First-principles data

* reaction CH3C(C)C(C)CH3* → 2 CH3CC* on Ru/Si-terminated CsCl-type RuSi(110) precovered with 14.4 Si per nm², cell cross-section 0.97 nm^2: r2SCAN+rVV10//rev-vdW-DF2 (remark: the same calculation in rev-vdW-DF2 missed its lab check on clean surfaces' barriers; the surface itself rearranges; the barrier may be too low, as DFT didn't follow the whole path) reverse activation barrier from the separately adsorbed products 2.30 eV, energy of the transition state less that on the clean surface, both relative to the gas 1.39 eV